Calculated properties

r2SCAN meta-GGA gives layered hexagonal AlN doped with 50 cat% Sc, held flat (lattice-matched in plane to wurtzite (0001), biaxially strained by +1%, one SQS supercell (Al$_{24}$Sc$_{24}$N$_{48}$)) (remark: not checked against measurements) a lattice constant a of 3.410 Å and a lattice constant c of 4.446 Å.